DFT results

| crystal | symmetry | case | experimental value | theory | remark | result |
|---|---|---|---|---|---|---|
| IrRh₂Co₂Ni₃ | Fmmm | - | - | DFT (PBEsol) | - | density of states within about 0.4 eV of the Fermi level 1.421 states/eV per atom; spin polarisation near the Fermi level -27.43 %; largest spin moment on one atom 1.542 μB; energy of mixing from IrRh2Ni5 and IrRh2Co5 in the I4/mmm structure -3.796 meV/atom |
| CaWO4 | I41/a | Hf substituting for Ca, 10% Hf | - | hybrid DFT (HSE06) | - | calculated widest gap near the Fermi level 4.768 eV; calculated gap between filled and empty levels 0.097 eV; net spin moment of the cell 2 μB |
| anorpiment (As₂S₃) | - | Br replacing S (BrS) (site 5 of 6), 1 in 24 | undoped As2S3 (amorphous): optical gap = 2.35 eV | HSE06+D3(BJ) | - | calculated widest gap near the Fermi level 1.421 eV; calculated gap between filled and empty levels 1.421 eV; net spin moment of the cell 1 μB; largest spin moment on one atom 0.307 μB |
| Sc₃RhCu₂ | - | (101̄0)-oriented film, about 8 Å thick ({211} on the underlying cubic axes) | - | HISS+SOC | - | work function 3.4 eV |
| SrTl₂SnCl₆ | R3 | neutral Tl-site vacancy (VTl) (site 2 of 2), 30-atom cell | - | DFT (r2SCAN) | - | net spin moment of the cell 1 μB; largest spin moment on one atom 0.304 μB |
| C54 TiSi₂ | Fddd | - | - | PBEsol+DMFT | - | largest lasting moment of a d shell in the paramagnet 0.076 μB; largest instantaneous moment of a d shell 1.637 μB; mass enhancement of the quasiparticles 1.094 |
| (110)-oriented Mg₂ZnN₂ surface | I4/mmm | 11.1 Å film | - | DFT (PBEsol) | - | calculated smallest direct gap 0.880 eV |
| HfTiFeIr | F-43m | - | - | MACE-MPA-0 (machine-learned potential) | - | shear modulus (Hill average) 65.48 GPa; Young's modulus (Hill average) 174.4 GPa; elastic constant C11 250.5 GPa; elastic constant C12 134.5 GPa; elastic constant C44 70.99 GPa; Poisson's ratio (Hill average) 0.332 |
| (110)-oriented ordered HgSe₀.₅Te₀.₅ surface | Pmn2₁ | 12.0 Å film | - | DFT (PBEsol) | - | electron affinity 4.5 eV |
| (100)-oriented Sc₂NiIn₂Sn₄ surface | Cmmm | 4.2 Å film | - | DFT (r2SCAN) | - | mean distance to the nearest neighbour 2.799 Å; distance between the film's outermost nuclei 2.382 Å; shortest distance between two atoms 2.619 Å |
| RbCdCO3F | P-6c2 | K substituting for Rb, 1 in 6 | - | DFT (PBEsol) | - | substitution energy 0.0 eV |
| ZrPtS₃Se | P3m1 | - | - | r2SCAN+D3(BJ) | - | lattice constant a 3.641 Å; lattice constant c 11.20 Å; density 5.960 g/cm³; mean distance to the nearest neighbour 2.498 Å; mean distance from Se to its 3 nearest neighbours 2.484 Å |
| (110)-oriented MgIr₂In surface | Fm3̄m | 11.1 Å film | - | optB88-vdW | doubtful: it includes the strain energy of another functional's geometry | surface energy 1.9 J/m2 |
| Ti₂FeRh₅B₂ | P4/mbm | Cu replacing Rh (CuRh) (14-fold site), 1 in 20 | - | DFT (r2SCAN) | - | density of states within about 0.4 eV of the Fermi level 0.627 states/eV per atom; spin polarisation near the Fermi level -3.06 %; net spin moment of the cell 20.71 μB; largest spin moment on one atom 3.386 μB |
| Hf₄O₃N₂ | C2/m | - | - | DFT (r2SCAN) | - | density 12.08 g/cm³; mean distance to the nearest neighbour 2.154 Å; lattice constant a 9.878 Å; lattice constant b 4.385 Å; lattice constant c 6.959 Å; β of the conventional cell 133.9 ° |
| Nb3AlC | Cmcm | neutral Al-on-Nb antisite (15-fold site), 30-atom cell | - | AM05 | - | density of states within about 0.4 eV of the Fermi level 0.479 states/eV per atom |